Computed values

crystal; space group; case; method; d_min(Ag–Ag) [Å]; shortest Ag–Al distance [Å]; shortest Ag–Ni distance [Å]; d_min(Al–Al) [Å]; shortest Al–Ni distance [Å]; d_min(Ni–Ni) [Å]
nickel monoaluminide (NiAl); Pm-3m; silver atoms randomly occupying aluminum lattice sites, 11.8 per 100 lattice sites, or 24% of the Al sites; DFT-PBEsol; 2.77; 2.73; 2.50; 2.78; 2.35; 2.57